Simulation summary

Lu-doped wurtzite GaN with Lu on 25% of cation sites, zero pressure, single Ga36Lu12N48 SQS realization, uniform (no nucleation or domain walls) switching through the layered hexagonal structure by DFT (PBEsol) (remark: not checked against measurements) => polarization switching barrier 275.9 meV per formula unit, E_reversed − E_initial (dopants fixed in place) 5.6 meV per formula unit, ½ΔP on switching, c-axis component 117.3 μC cm⁻²
dissociation of adsorbed MoO2Br into adsorbed MoOBr and O on Mo(110) by harmonic transition-state theory on RPBE//rev-vdW-DF2 (remark: the saddle has no imaginary mode on a rigid slab; the saddle is mainly another motion than the bond's breaking) => log10 k_fwd (s⁻¹) at 200 °C 8.5, log10 k_fwd (s⁻¹) at 300 °C 9.1, log10 k_fwd (s⁻¹) at 400 °C 9.6, base-10 logarithm of the per-site reverse rate constant in s⁻¹ at 300 °C and unit coverages 3.1
zinc-blende SiGe (F-43m), B on Ge's site next to interstitial H, an ordered alloy, charge 0 by DFT (r2SCAN) (remark: such values missed their lab check; one k-point can split like atoms by about 0.3 eV; the frozen core may make Si's shifts 10 to 20% too large) => Si 2p BE(defective) − BE(pristine), initial state only, 3-atom mean for the lower-valued of 2 kinds of site at 2.3 Å from the defect centre -0.08 eV, initial-state Si 2p core-level binding energy shift relative to the pristine crystal for an atom 2.3 Å from the defect center (higher value of 2 inequivalent site types at that distance) 0.65 eV, initial-state ΔBE(Si 2p) vs. defect-free crystal (single atom at r = 4.9 Å from defect center) -0.08 eV
the gas-phase dissociative ionization e⁻ + AlH(NHMe) → Al(NHMe) + H⁺ + 2 e⁻ by PBE0-D3(BJ)//ωB97X-D3(BJ) (remark: not checked against measurements) => E_th (thermochemical, 0 K) 15.46 eV
free pair of neutral krypton and indium atoms, spin-polarized (unrestricted), lowest state found by scalar-relativistic r2SCAN => spin-squared expectation value ⟨S²⟩ at 1.3 Å 0.76, spin-squared expectation value ⟨S²⟩ at 1.4 Å 0.76, spin-squared expectation value ⟨S²⟩ at 1.5 Å 0.76, spin-squared expectation value ⟨S²⟩ at 1.6 Å 0.76, spin-squared expectation value ⟨S²⟩ at 1.8 Å 0.76, spin-squared expectation value ⟨S²⟩ at 2 Å 0.76
ZnO, zinc vacancy (V_Zn), charge -1, spin 1/2, about Cs symmetry, nucleus: O with 4 Zn at 1.96 to 1.99 Å, 3.01 Å from the atom with the most spin, mean of 2 alike by hybrid DFT (HSE06) => isotropic ¹⁷O hyperfine constant A_iso -3.91 MHz, axial component of the ¹⁷O hyperfine tensor, (A∥ − A_iso)/2 -5.59 MHz, ¹⁷O quadrupolar coupling constant C_Q -0.54 MHz, quadrupole asymmetry parameter 0.40, spin density integrated over the atom's Voronoi cell 0.030 electrons, atomic s spin population ρ_s (PAW sphere) 0.001 electrons
InN (P6_3mc, #186), substitutional Sb solute on the In site at the (0001) deformation fault (I2), defect charge of 0 by PBEsol on r2SCAN geometries (remark: not checked against measurements; the reference site may not be converged; the charge may not stay on the guest) => E_seg at the site nearest the fault plane, negative for binding -0.018 eV, segregation energy at the lowest-energy site near the fault (negative = bound) -0.117 eV
Zr5AgIn3 (P6_3/mcm, #193), cell and coordinates from the r²SCAN meta-GGA by r2SCAN + Boltzmann transport with a constant relaxation time (remark: this method missed its lab check on Hall coefficients for a constant mean free path; a component's sign depends on the scattering that is assumed; so anisotropic that a polycrystal's value can lie far from the mean) => low-field Hall coefficient R_0 for H ∥ a at T = 295 K -1.92 ×10⁻¹⁰ m³/C, ordinary weak-field Hall coefficient at 295 K with the field along the c axis (negative for electron-like carriers) 12.3 ×10⁻¹⁰ m³/C, orientation-averaged normal Hall coefficient at 295 K (low field, negative for n-type conduction) 2.82 ×10⁻¹⁰ m³/C
H + SiCl4 → HCl + SiCl3 (abstraction, gas phase) by transition-state theory with Eckart tunneling on ωB97M-V//ωB97X-D3(BJ) => log10 rate constant (cm3 molecule-1 s-1, 100 °C, high-P limit) -22.1, log10 rate constant (cm3 molecule-1 s-1, 200 °C, high-P limit) -19.5, log10 rate constant (cm3 molecule-1 s-1, 300 °C, high-P limit) -17.8, log10 rate constant (cm3 molecule-1 s-1, 400 °C, high-P limit) -16.6
a-InGaZnO4 model prepared by cooling at 3 K/ps, Ga atom (bonded to 5 O at 1.80 to 2.15 Å), pristine, quenched model 2 by HSE06 on r2SCAN geometries (remark: such values missed their lab check; a learned potential made the glass) => C_Q(⁷¹Ga) 13.9 MHz
S at the Σ11 (113)[1-10] STGB in fcc Rh, interstitial site, solute coverage 1.19 atoms/nm² by PBEsol + Landauer transport (remark: the same calculation in r2SCAN missed its lab check on pure metals' clean boundaries; may not be converged) => ΔRA relative to the clean boundary 0.038 fΩ m², specific resistance 0.239 fΩ m², mean reflection coefficient for electrons 36.0 %, Landauer conductance per unit area 1.503 ×10¹⁵ S/m²
amorphous In-Ga oxide (In:Ga = 1:5), O atom (bonded to 3 Ga; to 1 In and 2 Ga without the defect; 2.70 Å from the defect) at interstitial H (charge -1; as a hydroxyl; nearest metals Ga at 2.4 Å, Ga at 2.7 Å, In at 2.7 Å, Ga at 2.9 Å and Ga at 3.6 Å) by HSE06 on r2SCAN geometries (remark: such values missed their lab check; a learned potential made the glass; metals trap two of the electrons, and in HSE06 such forms are almost never as stable as charge +1; includes a lasting rearrangement of the glass) => C_Q (e²qQ/h) of ¹⁷O 5.22 MHz
gaseous ZnEt(nPr)⁺, doublet, cation of: ethyl(propyl)zinc by ωB97X-D3(BJ) => zero point energy (ZPE) 4.236 eV
amorphous In-Ga-Zn oxide (In:Ga:Zn = 5:1:6), O atom (neighbours Zn at 1.94 Å (which has 3 O), In at 2.09 Å (6 O), In at 2.16 Å (6 O); 3.1 Å from the defect) at an O vacancy (charge 0; the missing O was bonded to 1 In, 1 Ga and 1 Zn; nearest metals Zn at 1.5 Å, Ga at 1.7 Å, In at 2.7 Å, Zn at 3.2 Å and Zn at 3.4 Å) by r2SCAN with a full core hole (remark: such values missed their lab check; a learned potential made the glass; it may ionize in a larger cell) => chemical shift of the O K absorption edge onset vs. the same atom with the defect absent -0.26 eV, O K-edge XAS spectral centroid relative to that of the same atom in the absence of the defect 0.13 eV
TiF4 adsorbed on a bare RuAl(110) slab, molecularly adsorbed at 1.00 per nm² by rev-vdW-DF2 => closest bonding distance of adsorbate Ti to surface Ru 2.38 Å
Al(CH3CH(CH2)CH3)(Cp)* → Al(Cp)* + CH3CH(CH2)CH3* on Al/Ni-terminated NiAl(110) by optB88-vdW//rev-vdW-DF2 (remark: this method puts whole depositions too far uphill) => Δ_rE for separately adsorbed species 0.03 eV
3C-SiC (F-43m), Li on C's site by DFT (r2SCAN) (remark: this charge state isn't settled) => net atomic charge of Li from Bader analysis, defect charge state +1 0.81 e
gaseous Te(SH)2, name: bis(sulfanyl)tellurium by ωB97M-V//ωB97X-D3(BJ) => Te 5p weight in the hole orbital created by vertical ionization 90 %, H 1s weight in the hole orbital created by vertical ionization 4 %, root-mean-square orbital radius r_rms of the electron removed by vertical ionization 1.7 Å
gas-phase dissociative electron attachment e⁻ + GeMe3(OSiMe3) → GeMe3⁻ + OSiMe3 by PBE0-D3(BJ)//ωB97X-D3(BJ) (remark: not checked against measurements) => E_th (thermochemical, 0 K) 3.51 eV
gaseous Zr(NMe2)(OiPr)3 by PBE0-D3(BJ) => Zr-L bond length (L bound through N) 2.043 Å, Zr-L bond length (L bound through O) 1.939 Å, intrinsic atomic orbital (IAO) charge of the central Zr atom 1.54 e, QTAIM charge on the central Zr 2.57 e
free pair of neutral neon and chlorine atoms, energy: CM frame, scattering: classical, potential: repulsive part, state: lowest found by scalar-relativistic CCSD(T) (remark: not checked against measurements) => diffusion cross section at 100 eV 2.31 Å², diffusion cross section at 300 eV 1.31 Å²
c-Ge (Fd-3m) at a substitutional N doping level of 2.0×10²⁰ cm⁻³ (atomic fraction 0.463%), neutral dopants on a regular lattice, r2SCAN cell of the dopant-free crystal, SOC off, L valley used for the CBM by TASK on r2SCAN geometries (remark: not checked against measurements; the band edge that is followed isn't the host's outermost in this method) => calculated doping-induced change in the separation of the host-like conduction and valence band edges 0.044 eV
tetragonal (P42/nmc) Hf0.5Zr0.5O2 doped with Sn on 6.25% of the cation sites, plus uncompensated vacancies on 3.12% of the O sites, fully relaxed Hf15Zr15Sn2O62 supercell, one special quasi-random structure by DFT-LDA (remark: not checked against measurements) => tr(ε_∞)/3 5.57
β-Si3N4, nitrogen-on-silicon antisite defect (N_Si), global-minimum configuration found for each charge state by DD-r2SCAN (remark: not checked against measurements) => charge-state transition level (0/1+) referenced to the VBM 1.65 eV, d(E_T − E_V)/dp, +1/0 level 34 meV/GPa, d(E_C − E_T)/dp, +1/0 level -19 meV/GPa
elementary step Sc(CH3C(O)CHC(CH2)O)* ⟶ Sc* + CH3C(O)CHC(CH2)O* on Al/Sc-terminated Al3Sc(111) by harmonic transition-state theory on r2SCAN+rVV10//rev-vdW-DF2 (remark: the same calculation in rev-vdW-DF2 missed its lab check on barriers; the saddle has no imaginary mode on a rigid slab; DFT didn't follow the whole path) => log10 k_fwd (s⁻¹) at 200 °C -9.3, log10 k_fwd (s⁻¹) at 300 °C -5.5, log10 k_fwd (s⁻¹) at 400 °C -2.9, base-10 logarithm of the per-site reverse rate constant in s⁻¹ at 300 °C and unit coverages 6.2
Y2Pd2In (P4/mbm, #127), cell and coordinates from the r²SCAN meta-GGA by PBEsol + Boltzmann transport with a constant mean free path (remark: the same calculation in r2SCAN missed its lab check; a component's sign depends on the scattering that is assumed) => low-field Hall coefficient R_0 for H ∥ a at T = 295 K 1.83 ×10⁻¹⁰ m³/C, ordinary weak-field Hall coefficient at 295 K with the field along the c axis (negative for electron-like carriers) -4.14 ×10⁻¹⁰ m³/C, orientation-averaged normal Hall coefficient at 295 K (low field, negative for n-type conduction) -0.161 ×10⁻¹⁰ m³/C
LaIrIn5 (P4/mmm, #123), cell and coordinates from the r²SCAN meta-GGA by DFT (r2SCAN) => ρ₀λ product along a (constant mean free path approximation) 16.0 ×10⁻¹⁶ Ω m², c-axis ρ₀λ figure of merit in the constant-mean-free-path approximation 24.3 ×10⁻¹⁶ Ω m², ρλ product (constant mean free path, from the direction-averaged conductivity) 18.0 ×10⁻¹⁶ Ω m²
Cu2O(100) with 5.6 bridging OH per nm² (a model of copper's native oxide), reaction C2H3O2* + H2O → AcOH + OH* at a full inhibitor layer of acetic acid (bound by AcOH + OH* → C2H3O2* + H2O; 5.6 per nm²), 1.43 nm² cell, gas at 10 Pa by transition-state theory on HSE06-D3(BJ)//r2SCAN+rVV10 (remark: r2SCAN+rVV10 missed its lab check on layers' densities and losses; the reference surface relaxed to a lower form; the top comes before the co-reactant splits) => log10(r_net / s⁻¹) per site at 150 °C, competing reactions neglected -5.6, log10(r_net / s⁻¹) per site at 250 °C, competing reactions neglected -4.5, log10(r_net / s⁻¹) per site at 350 °C, competing reactions neglected -3.7, log10(r_net / s⁻¹) per site at 450 °C, competing reactions neglected -3.2
pristine (0001) facet of α-phase Al2O3, N atom (bonded to 2 C, and to Al of the surface) of intact adsorbed pyridine, coverage 0.73 × 10¹⁴ cm⁻² by PBEsol ΔSCF on r2SCAN+rVV10 geometries (remark: not checked against measurements; less sure, as electrons probably drifted into a level that the hole pulls down) => core-level N 1s binding-energy shift (relative to N bonded to 2 C in gaseous pyridine) 1.34 eV
slab model of the tetragonal ZrO2 (110) surface (P42/nmc, free-standing, 6 cation layers), indices for (a, b, c) = (3.6, 3.6, 5.2) Å, substitutional NH on O sites, 2 per 26 Å² on each side by r2SCAN+rVV10 (remark: not checked against measurements) => energy of the uncleaved crystal above the bulk monoclinic phase (space group P21/c) 60.9 meV per cation
gas-phase reaction MnCl(CO)5 → Mn(CO)5 + Cl by a collision-limit estimate on CCSD(T)//PBE0-D3(BJ) (remark: not checked against measurements; a large T1 diagnostic) => upper-bound log10 k(p→∞) at 200 °C, with k in s⁻¹ -17.8, upper-bound log10 k(p→∞) at 300 °C, with k in s⁻¹ -11.7, upper-bound log10 k(p→∞) at 400 °C, with k in s⁻¹ -7.4
N_ad on the Si-terminated CoSi2(111) slab already bearing 5.4 SiCl adsorbates per nm², A = 1.12 nm² by optB88-vdW//rev-vdW-DF2 (remark: the same calculation in rev-vdW-DF2 missed its lab check on clean surfaces; the surface itself rearranges) => change in adsorption energy relative to the clean surface (positive = weaker binding) 0.36 eV